Computed values

Within r2SCAN meta-GGA, NiPt$_5$Fe$_2$ (space group I4/mmm) is found to have a magnetic moment of 1.24 μB/atom.
Cs$_2$NiF$_5$ (space group P4/mmm) (-3.6% axial strain in the [001] direction) was studied in HSE06 hybrid DFT, where its magnetic moment equals 0.00 μB/atom.
Within r2SCAN+rVV10, CuCd$_2$GaO$_4$ (space group I$\bar{4}$2m) is found to have a magnetic moment of 0.02 μB/atom.
Within PBEsol+SOC, Sr$_2$MnO$_2$Cl$_2$ (space group I4/mmm) is found to have a magnetic moment of 0.66 μB/atom.
Within r2SCAN+rVV10, BaIrSiO$_6$ (space group P312) (+2% axial strain in the [11$\bar{2}$0] direction) is found to have a magnetic moment of 0.32 μB/atom.
MoCr$_2$Al (space group Fm$\bar{3}$m) was studied in r2SCAN+SOC (remark: doubtful), where its magnetic moment equals 0.75 μB/atom.
BaRuAsO$_6$ (space group P312) was studied in GAM (remark: not the ground state), where its magnetic moment equals 0.33 μB/atom.
CoPdAg$_2$In (space group P3m1) (ε$_{biax}$ = +2.4% in the (0001) plane, all other strains zero) was studied in r2SCAN meta-GGA, where its magnetic moment equals 0.43 μB/atom.